DFT results

DFT-LDA run on Mo2WC3(11-20) in P-6m2, 7.2 Å thick film (remark: doubtful) finished: average DOS within approximately ±0.2 eV of the Fermi level = 0.403 states/eV per atom
HSE06@PBE run on Na3HF2 in C2/m, (001) surface, 12.7 Å film finished: theoretical lowest direct band-gap energy E_dir = 4.737 eV
DFT (PBEsol) run on KRb2AsClF5 in I4mm finished: electron effective mass m* = 1.96 m_0
DFT (PBE) run on Ru in Fm-3m finished: unit-cell edge length a = 3.809 angstrom, ρ = 12.15 g/cm3, average nearest-neighbor distance ⟨dNN⟩ = 2.693 angstrom, minimum nearest-neighbour distance = 2.693 angstrom; vs expt.: Ru (hexagonal close packed, P63/mmc): density 12.2 g/cm³
LDA (VWN) run on rock salt MgS(001) in Fm-3m, 13.1 Å thick film finished: theoretical lowest direct band-gap energy E_dir = 2.883 eV
MACE-MPA-0 (machine-learned potential) run on ReMnSb8 in P1 finished: formation energy = 0.13 eV atom⁻¹
r²SCAN+rVV10 run on Bi2Y2Se3Te3 in Cm finished: theoretical lowest direct band-gap energy E_dir = 1.139 eV
DFT-LDA run on NiPtGeSi(110) in P4mm, 4.7 Å thick film finished: WF = 4.95 eV